First-principles data

According to PBEsol, Hf diffusion in bulk Ru (remark: the same calculation in r2SCAN missed its lab check) has an activation energy of diffusion, E$_{a}$, with any defect formation energy included of 5.12 eV.